Calculated properties

When VCu3 (Pm-3m) is calculated with hybrid DFT (HSE06) (remark: without LO-TO splitting), the highest zone-center phonon is 245 cm-1. We ran PET-MAD-S 1.6 (machine-learned potential) on Mg2Au2Ga (P4/mbm) (remark: without LO-TO splitting) and found that its highest zone-center phonon is 278 cm-1. When Cd2SnS2Te (P3m1) is calculated with PET-MAD-S 1.6 (machine-learned potential) (remark: without LO-TO splitting), the highest zone-center phonon is 233 cm-1. When ErPdAs2 (P4/nmm) is calculated with PET-OMat-S (machine-learned potential) (remark: not the ground state; without LO-TO splitting), the highest zone-center phonon is 185 cm-1. When Cd5ZnSe3Te3 (P3m1) is calculated with PET-MAD-S 1.6 (machine-learned potential) (remark: without LO-TO splitting), the highest zone-center phonon is 216 cm-1. When InBPSb (P2221) is calculated with PET-MAD-S 1.6 (machine-learned potential) (remark: doubtful: it relaxed to a cell whose proportions differ from the given one's by over 8%; without LO-TO splitting), the highest zone-center phonon is 692 cm-1. We ran PET-OMat-S (machine-learned potential) on Cu3Bi (Pmmn) (remark: without LO-TO splitting) and found that its highest zone-center phonon is 214 cm-1. We ran DFT (PBEsol) on Hg4SSe3 (P3m1) (remark: without LO-TO splitting) and found that its highest zone-center phonon is 246 cm-1. We ran SevenNet-0 (machine-learned potential) on MgLa2SiO6 (R-3) (remark: without LO-TO splitting) and found that its highest zone-center phonon is 742 cm-1. When Cr6SnPb (Pm-3) is calculated with MACE-MPA-0 (machine-learned potential) (remark: without LO-TO splitting), the highest zone-center phonon is 207 cm-1. We ran MACE-MPA-0 (machine-learned potential) on Na4SeO5 (I4) (remark: without LO-TO splitting) and found that its highest zone-center phonon is 690 cm-1. When TeAsI (P3m1) is calculated with PET-MAD-S 1.6+D3(BJ) (machine-learned potential) (remark: without LO-TO splitting), the highest zone-center phonon is 216 cm-1. We ran PET-OMat-S (machine-learned potential) on Fe3Al2Sn (P-3m1) (remark: without LO-TO splitting) and found that its highest zone-center phonon is 311 cm-1. We ran PET-MAD-S 1.6 (machine-learned potential) on KSnBi (P63mc) (remark: without LO-TO splitting) and found that its highest zone-center phonon is 142 cm-1. When Cd6S2SeTe3 (Cm) is calculated with Stillinger-Weber (force field) (remark: without LO-TO splitting), the highest zone-center phonon is 350 cm-1. When Hf2ScN (P63/mmc) is calculated with hybrid DFT (HSE06) (remark: without LO-TO splitting), the highest zone-center phonon is 484 cm-1. When Si4Ge3Sn (Pmm2) is calculated with DFT (PBEsol) (remark: without LO-TO splitting), the highest zone-center phonon is 400 cm-1. We ran rVV10 on C7H10NO5P (P-1) (remark: without LO-TO splitting) and found that its highest zone-center phonon is 3150 cm-1. We ran DFT (r2SCAN) on La2Rh4FeAs3 (P-4m2) (remark: without LO-TO splitting) and found that its highest zone-center phonon is 253 cm-1. We ran hybrid DFT (HSE06) on Pt2Al (P63/mmc) (remark: without LO-TO splitting) and found that its highest zone-center phonon is 328 cm-1. When C6H4S4 (P21/c) (at a pressure of 4.5 GPa) is calculated with r2SCAN+D3(BJ) (remark: without LO-TO splitting), the highest zone-center phonon is 3259 cm-1. We ran DFT (PBEsol) on CdSrPBr (R3m) (remark: without LO-TO splitting) and found that its highest zone-center phonon is 270 cm-1. We ran PET-OMat-S (machine-learned potential) on Cu3NS4 (I-42m) (remark: without LO-TO splitting) and found that its highest zone-center phonon is 368 cm-1. When CsCl-type AgSc is calculated with DFT (PBEsol) (remark: without LO-TO splitting), the highest zone-center phonon is 167 cm-1. We ran rVV10 on C9H5N (P-1) (at a pressure of 1 GPa) (remark: without LO-TO splitting) and found that its highest zone-center phonon is 3136 cm-1. When Au9Li (Pmmm) is calculated with PET-MAD-S 1.6 (machine-learned potential) (remark: without LO-TO splitting), the highest zone-center phonon is 294 cm-1. We ran rVV10 on C5OsSe5 (C2/c) (remark: without LO-TO splitting) and found that its highest zone-center phonon is 1198 cm-1. When C6H22F4N2Sn (P-1) is calculated with rVV10 (remark: without LO-TO splitting), the highest zone-center phonon is 3095 cm-1. We ran PET-OMat-S (machine-learned potential) on ZrNb3Os (R3m) (remark: without LO-TO splitting) and found that its highest zone-center phonon is 230 cm-1. We ran DFT (PBEsol) on PtCuPTe2 (Cmc21) (remark: without LO-TO splitting) and found that its highest zone-center phonon is 351 cm-1. We ran DFT (PBEsol) on Ni5Cu7 (Cmmm) (remark: without LO-TO splitting) and found that its highest zone-center phonon is 285 cm-1. We ran SevenNet-0 (machine-learned potential) on K2TiFCl4 (P4/mmm) (remark: without LO-TO splitting) and found that its highest zone-center phonon is 428 cm-1.